Calculated properties

Calculations on Ta2NbGe6 in No. 21 with DFT (PBEsol) yield an electronic density of states near the Fermi level (within about 0.2 eV) of 0.391 states/eV per atom.
With DFT (PBEsol), we obtain for the (010) surface of Ta4V in Fmmm (6.9 Å film) an electronic density of states near the Fermi level (within about 0.2 eV) of 1.328 states/eV per atom.
With DFT (PBEsol), we obtain for the (001) facet of PdNiSi2 in No. 11 (5.8 Å thick) an electronic density of states near the Fermi level (within about 0.2 eV) of 0.541 states/eV per atom.
Calculations on a two-dimensional structure of MoReS2Se2 in No. 8 (2-layer-thick film) with rev-vdW-DF2 yield an electronic density of states near the Fermi level (within about 0.2 eV) of 0.465 states/eV per atom.
Calculations on the (10-10) facet of hcp Tc (11.8 Å thick) with DFT (PBEsol) yield an electronic density of states near the Fermi level (within about 0.2 eV) of 0.942 states/eV per atom.
Calculations on AgGaSeTe in P3m1 with DFT (PBEsol) yield an electronic density of states near the Fermi level (within about 0.2 eV) of 0.367 states/eV per atom and a Fermi-surface average of vF of 6.468 10⁵ m/s.
With rSCAN, we obtain for the (11-20) facet of NiAuSn2 in No. 164 (10.4 Å thick) an electronic density of states near the Fermi level (within about 0.2 eV) of 0.578 states/eV per atom.
Calculations on the (0001) facet of Li3Ga2 in No. 166 (13.8 Å thick) with revPBE (remark: doubtful) yield an electronic density of states near the Fermi level (within about 0.2 eV) of 0.369 states/eV per atom.
With DFT (PBE), we obtain for the (10-10) facet of Ta2NbC3 in No. 164 (8.1 Å thick) an electronic density of states near the Fermi level (within about 0.2 eV) of 0.358 states/eV per atom.
Calculations on the (001) surface of HfTi4N5 in Immm (7.6 Å film) with DFT (LDA) yield an electronic density of states near the Fermi level (within about 0.2 eV) of 0.527 states/eV per atom.
With vdW-DF-cx, we obtain for the (100) surface of Ir2NiSi6 in I4/mmm (3.9 Å film) (remark: doubtful) an electronic density of states near the Fermi level (within about 0.2 eV) of 0.445 states/eV per atom.
Calculations on the (110) surface of CoPt3Ni2 in P4/mmm (3.8 Å film) with DFT (PBEsol) yield an electronic density of states near the Fermi level (within about 0.2 eV) of 1.472 states/eV per atom, a spin polarization near the Fermi level of -61.02 % and a max. atomic spin moment ms of 2.031 μ_B.
Calculations on the (100) facet of LaAuAl3 in No. 107 (4.4 Å thick) with DFT (PBE) yield an electronic density of states near the Fermi level (within about 0.2 eV) of 0.597 states/eV per atom.
Calculations on the (10-10) surface of NiCu2Al3 in P-3m1 (7.1 Å film) with revPBE yield an electronic density of states near the Fermi level (within about 0.2 eV) of 0.363 states/eV per atom.
With LDA (VWN), we obtain for rock-salt TiN an electronic density of states near the Fermi level (within about 0.2 eV) of 0.422 states/eV per atom and a Fermi-surface average of vF of 7.050 10⁵ m/s.
Calculations on the (101) facet of Ta2Si in No. 140 (5.8 Å thick) with DFT (PBE) yield an electronic density of states near the Fermi level (within about 0.2 eV) of 0.823 states/eV per atom.